{"formula": "gas-phase reaction TaF4(NMe2) → TaF4 + NMe2", "xc": "PBE0-D3(BJ)", "initial-state Ta-N bond length for the ligand that is lost [Å]": 1.937, "total Wiberg-Mayer bond order to the dissociating ligand": 1.12, "relaxed force constant (1/compliance constant) of the scissile bond [N/m]": 398, "QTAIM charge of the leaving ligand in the reactant [e]": -0.39, "vertical electronic dissociation energy (unrelaxed fragments) [kJ mol⁻¹]": 415}
{"formula": "Pca2₁ Hf₀.₅Zr₀.₅O₂ with 6.25% Gd on cation sites, compensated by vacancies on 1.56% of O sites", "case": "(001) growth plane, +1% biaxial strain, disorder represented by a single quasi-random Hf₁₅Zr₁₅Gd₂O₆₃ supercell", "xc": "r2SCAN", "remark": "not checked against measurements; 4f levels left out", "computed energy gap (counting any defect levels) [eV]": 3.83}
{"formula": "SiHCl₃ on hydroxyl-covered wurtzite ZnO (101̄0) with μ1-OH, bridging OH and H₂O densities of 3.0, 3.0 and 3.0 nm⁻², respectively", "case": "non-dissociative adsorption, θ = 0.75 nm⁻²", "xc": "r²SCAN+rVV10", "remark": "at best metastable, as a reacted form is lower in r2SCAN+rVV10; a bond of the surface opens", "energy cost of deforming the surface to its adsorbed geometry [eV]": 2.59, "deformation energy of the adsorbate [eV]": 3.53, "E_int between the deformed adsorbate and surface [eV]": -7.25, "change in nonlocal dispersion energy on adsorption [eV]": -0.52, "change in zero-point vibrational energy on adsorption [eV]": 0.05, "highest normal-mode wavenumber of the adsorbate in the harmonic approximation [cm⁻¹]": 2117}
{"formula": "amorphous 4:2:3 indium-gallium-zinc oxide", "case": "Ga atom (bonded to 5 O; 3.35 Å from the defect) at an O vacancy holding two H (charge +2; as one H on metal and a hydroxyl; the missing O was bonded to 2 In and 2 Ga; nearest metals Ga at 1.8 Å, Ga at 2.2 Å, In at 2.4 Å, In at 2.5 Å and Zn at 3.5 Å)", "xc": "HSE06 on r²SCAN geometries", "remark": "such values missed their lab check; a learned potential made the glass", "⁷¹Ga QCC (C_Q) [MHz]": -18.0}
{"formula": "Sc3RuC4", "sg": "Immm", "case": "r2SCAN structure, axes a < b < c", "xc": "LAK", "remark": "the lattice has imaginary phonons at 295 K in one or more functionals", "Sharvin conductance per unit area through the (111) plane [×10¹⁵ S/m²]": 0.369}
{"formula": "HfZrO4", "sg": "Pc", "case": "interstitial H, an ordered alloy, in the lowest form on its migration path", "xc": "HSE06", "remark": "a rival form or path lies close; not checked against measurements", "lowest of the three principal elastic dipole components, charge -1, Fermi level pinned to the VBM (positive = lattice dilation) [eV]": -2.2, "intermediate principal value of the force dipole tensor (elastic dipole, positive for dilation of the crystal) in the -1 charge state, E_F at the valence band top [eV]": 5.8, "largest principal value of the elastic dipole tensor in charge state -1 with the Fermi level at the VBM (positive for lattice expansion) [eV]": 8.6}
{"formula": "reaction Al(C2H5)2(acac)* → Al(C2H5)(acac)* + C2H5* on Al/Ni-terminated NiAl(110)", "case": "acac: acetylacetonate", "xc": "harmonic transition-state theory on rev-vdW-DF2", "remark": "this method missed its lab check on barriers", "log10 k_fwd (s⁻¹) at 200 °C": 3.5, "log10 k_fwd (s⁻¹) at 300 °C": 4.9, "log10 k_fwd (s⁻¹) at 400 °C": 6.0, "300 °C reverse rate constant per site at unit coverages, log10(k/s⁻¹)": 1.2, "log10 of the reaction probability per incident gas molecule at 300 °C": -6.7}
{"formula": "α-cristobalite SiO₂(101) surface with 4.9 single silanol groups per nm²", "case": "O atom (in C6H19GaHfN3O2; bonded to Ga and Hf) of the adsorbed product of the step Ga-O-H* + Hf(NMe2)4 → Ga-O-Hf(NMe2)3* + HNMe2 (earlier: GaMe3 binds at O-H and loses Me as CH4, then H2O replaces the grafted group's Me with OH, releasing CH4 (twice)), at a coverage of 0.61/nm²", "xc": "r²SCAN ΔSCF on r²SCAN+rVV10 geometries", "remark": "its lab check passed, but had no case like this; the product may have lower forms", "O 1s binding energy (referenced to the vacuum level of the adsorbate-free surface, calibrated to one measured line) [eV]": 536.05, "binding energy offset of the oxygen 1s photoemission peak from the substrate's own peak [eV]": -1.92, "ΔBE_initial(O 1s) vs. substrate peak [eV]": -0.88, "core-hole screening contribution to the O 1s BE shift relative to the substrate signal [eV]": -1.04}
{"formula": "Si(OH)₃-SiH₃ + HF + AcOH (aqueous Si–Si cleavage, Si cluster model)", "case": "reactants plus 3 explicit H2O, preformed etchant complex conc. 1 M, associative mechanism", "xc": "PBE0-D3(BJ)/SMD//B3LYP-D4", "remark": "this method missed its lab check; the change with temperature is unreliable", "log10 of the Eyring rate constant per bond (s⁻¹) at 80 °C and 1 M preassociated etchant": 1.0}
{"formula": "surface dissociation step CH₃N(CH₂)CH₂CH₂N(CH₃)CH₃* + * → CH₃N(CH₂)CH₂CHN(CH₃)CH₃* + H* on Co/Si-terminated CoSi(100)", "xc": "RPBE//rev-vdW-DF2", "remark": "not checked against measurements", "reaction energy E_rxn, non-interacting separate adsorbates [eV]": 0.34}
{"formula": "first intermediate in the aqueous cleavage of the Si-O bond of SiF3-OAs(OH)2 (a cluster model of arsenic-doped oxide) by water (helped by H3PO4)", "case": "3 further explicit waters, etchant at 1 mol/L, associative path; at this point: adduct", "xc": "ωB97M-V/SMD//B3LYP-D4", "Wiberg bond order between the central Si and the leaving O": 0.73, "central Si atomic charge (IAO) [e]": 2.01, "IAO charge on the leaving O [e]": -0.97}
{"formula": "Ta at the coincidence interface of Mo(110) with Ta-terminated WC-type TaN(0001)", "case": "one solute atom per 1.05 nm², with TaN strained 1.4% and -0.7% to fit a 15:14 surface-cell match at 0.4° rotation", "xc": "r2SCAN", "remark": "this method missed its lab check; an idealized interface, with no sites tried inside the TaN; the host has moments that may be an artifact", "effect of solute on work of separation, per solute atom, Rice-Wang (positive = cohesion-enhancing, negative = embrittling), TaN-side fracture surface carrying the solute [eV]": 1.58, "change in interfacial work of separation ΔW_sep per area, solute on the TaN side after fracture [J m⁻²]": 0.24}